Calculated properties

α-cristobalite SiO2(101) with 4.9 single silanols per nm², etch step (*O)3Si(OH) + H2O(g) + H2O(g) → (*O)2Si(OH)2 + *OH + H2O(g) (H2O breaking the Si-O back bond, with a second H2O as the proton's relay), 1.63 nm² cell by RPBE//r2SCAN+rVV10 (remark: r2SCAN+rVV10 missed its lab check on barriers; a higher saddle may lie on the way) => energy barrier from the adsorbed state 1.89 eV, ΔETS (relative to the separated reactants) 1.16 eV, ETS − E_products(ads) 0.24 eV
3C-SiC, diffusion of interstitial gallium, path: the lowest for long-range travel, charge +3 by r2SCAN (remark: a rival form or path lies close; not checked against measurements) => lowest principal value of the elastic dipole difference, saddle point minus orientation-averaged ground state (positive = expansive) -6.1 eV, second-largest eigenvalue of the migration dipole tensor P_sad − ⟨Pgs⟩, ground state averaged over its orientations, positive sign for dilation 7.1 eV, largest principal value of the saddle-point elastic dipole tensor relative to the orientationally averaged ground-state dipole tensor (positive for lattice expansion) 7.1 eV